Calculated properties

Q: What does CCSD(T)//ωB97X-D3(BJ) give for the reaction CF3CHO(g) + e⁻ → CF2CHO⁻(g) + F(g) (parent molecule: trifluoroacetaldehyde) (remark: not checked against measurements)?
A: The Eth (thermochemical, 0 K) is 3.16 eV.